First-principles data

ordered MgGe₀.₅Si₀.₅N₂ (space group P2₁, No. 4)
functional: DFT-LDA
volume: 11 Å3/atom

Na3LiBr2Cl2 (space group Cmm2)
functional: r2SCAN+D3(BJ)
volume: 29 Å3/atom